Task: estimate the r2SCAN+SOC result for In3GaAs4 (Pmm2).
Answer: volume per atom 26.9 Å^3/atom

Q: What does r²SCAN give for monoclinic In4NP2As (Pm)?
A: The heat of formation is -0.20 eV per atom.

Q: What does HSE give for monoclinic Zn2PbSeS3 (Cm) (on the lattice of Zn2SnSeS3)?
A: The calculated smallest valence-to-conduction band gap at the same k-point is 1.511 eV.

Task: estimate the GGA-PBEsol result for RuPtCuAl3 (Amm2).
Answer: heat of formation -0.52 eV per atom

Task: estimate the r²SCAN result for cubic MgAgPdZn (F-43m) (on the lattice of MgRhPdZn).
Answer: electron-phonon coupling strength λ 0.250 and conduction-electron mean free path at 300 K 20.50 nm

Q: What does GGA-PBEsol give for rhombohedral LaZrN2 (R-3m)?
A: The C13 is 133.5 GPa, the C33 is 377.4 GPa, the C44 is 134.8 GPa, the intraband plasma frequency ω_p (isotropic average) is 5.480 eV, the unscreened plasma energy in the basal plane is 5.481 eV and the c-axis Drude plasma frequency is 5.479 eV.

Q: What does GGA-PBEsol give for TiMoAgAl (Pmmm) (remark: without LO-TO splitting)?
A: The highest Γ-point phonon frequency is 305 cm^-1.

Task: estimate the r2SCAN+SOC result for tetragonal Au2InSn2Sb (P-4m2).
Answer: volume per atom 25.1 Å^3/atom

Q: What does r2SCAN+D3(BJ) give for 3R-MoS2 (R3m) (+2% uniaxial strain along [1-100], other dimensions held)?
A: The strain energy is 5.015 meV/atom and the σ (uniaxial, tension positive) is 4.417 GPa.

Q: What does HSE give for monoclinic Ca2VAsO7 (Cm) (+0.5% uniaxial strain along [100])?
A: The calculated E_g is 5.27 eV.

Task: estimate the GGA-PBEsol result for monoclinic Si2SSe3 (C2).
Answer: calculated E_g 2.32 eV

Q: What does r2SCAN+D3(BJ)-ATM give for tetragonal VCuGa2 (P4/mmm)?
A: The heat of formation is -0.22 eV per atom.